DFT results

* TiRhZn [P-3m1], Hf substituting for Ti, 1 in 12: MACE-MPA-0 (machine-learned potential) substitution energy E_sub -0.05 eV
* chalcopyrite AlCuTe2, Cr-for-Cu substitution, 1 in every 8 substituted: GGA-PBEsol calculated max. energy gap near E_F 0.639 eV, calculated E_gap (HOMO-LUMO) 0.639 eV; vs experiment: undoped AlCuTe2 (chalcopyrite, I-42d): band gap 2.06 eV (300 K)